formula & space group & method & volume [A^3/atom] \\
\hline
Ge4Sb2Te7 & R-3m & r2SCAN+rVV10 & 29 \\